DFT results

1. Ta4CoSi in P4/nbm: r2SCAN density 14.29 g/cm³, energy above competing phases -51 meV/atom, cohesive energy 7.32 eV/atom, states at Fermi level 0.70 per eV per atom
2. ErWB4 in Pbam: r2SCAN density 10.47 g/cm³, energy above competing phases -46 meV/atom, states at Fermi level 0.04 per eV per atom
3. LiSr6Y2O9 in P-31m: r2SCAN density 5.05 g/cm³, energy above competing phases 92 meV/atom, cohesive energy 5.54 eV/atom, states at Fermi level 0.15 per eV per atom
4. InGaSe3 in Cm: r2SCAN+rVV10 density 5.23 g/cm³, energy above competing phases 25 meV/atom, cohesive energy 3.43 eV/atom
5. F5NORb2Ru in I4mm: optB86b-vdW density 4.06 g/cm³, energy above competing phases 16 meV/atom
6. F5LuMg in P21/c: r2SCAN density 5.60 g/cm³, energy above competing phases 76 meV/atom, cohesive energy 5.57 eV/atom
7. Mo3Re4W in Pm: r2SCAN density 16.27 g/cm³, energy above competing phases 77 meV/atom, cohesive energy 6.82 eV/atom, states at Fermi level 0.76 per eV per atom
8. GeO6Re2 in P-31m: r2SCAN density 10.16 g/cm³, energy above competing phases 44 meV/atom, cohesive energy 5.66 eV/atom
9. Sc2Sb in P4/nmm: r2SCAN density 5.04 g/cm³, energy above competing phases -31 meV/atom, cohesive energy 4.43 eV/atom, states at Fermi level 0.62 per eV per atom
10. Ba7Cd2Hf4O21Zn4 in Cm: r2SCAN density 7.05 g/cm³, energy above competing phases 94 meV/atom, cohesive energy 5.59 eV/atom
11. 2H-S2W in P63/mmc: r2SCAN+rVV10 density 7.48 g/cm³, energy above competing phases 6 meV/atom, cohesive energy 5.76 eV/atom; vs measured: density 7.4 g/cm³, cohesive energy 5.78 eV per atom
12. As2CdZn2 in I41/acd: r2SCAN+rVV10 density 5.98 g/cm³, energy above competing phases 3 meV/atom, cohesive energy 2.34 eV/atom
13. Ba3NiO4 in Pmmm: r2SCAN+U density 6.27 g/cm³, energy above competing phases 35 meV/atom
14. MoN8Sc7 in Cmmm: PBEsol density 5.02 g/cm³, energy above competing phases 1 meV/atom, states at Fermi level 0.19 per eV per atom
15. Ac2O4 in C2/m: r2SCAN density 8.10 g/cm³, cohesive energy 6.05 eV/atom
16. double perovskite AlO6Sr2Ta: r2SCAN density 6.74 g/cm³, energy above competing phases -55 meV/atom, cohesive energy 6.59 eV/atom
17. BiSb3Te6 in R-3m: r2SCAN+rVV10 density 6.66 g/cm³, energy above competing phases -4 meV/atom, cohesive energy 2.76 eV/atom
18. L12 ZrIr3 in Pm-3m: r2SCAN density 17.93 g/cm³, energy above competing phases -130 meV/atom, cohesive energy 7.54 eV/atom, states at Fermi level 0.63 per eV per atom
19. GeMn3O14Tb4 in R-3m: r2SCAN+rVV10 density 7.48 g/cm³, energy above competing phases 0 meV/atom
20. Fe4GeSi3 in Im-3m: PBEsol density 7.47 g/cm³, energy above competing phases 61 meV/atom, states at Fermi level 0.20 per eV per atom
21. S2SiZn2 in Imm2: r2SCAN density 3.74 g/cm³, energy above competing phases 124 meV/atom, cohesive energy 3.37 eV/atom
22. RuSiV2 in Ama2: r2SCAN density 7.53 g/cm³, energy above competing phases 12 meV/atom, cohesive energy 5.70 eV/atom, states at Fermi level 0.54 per eV per atom
23. Pb2GeS4 in P21: r2SCAN+rVV10 density 5.80 g/cm³, energy above competing phases 7 meV/atom, cohesive energy 3.80 eV/atom
24. OV in Cmcm: r2SCAN+U density 5.56 g/cm³, energy above competing phases 28 meV/atom; vs measured: OV (Fm-3m): density 5.6 g/cm³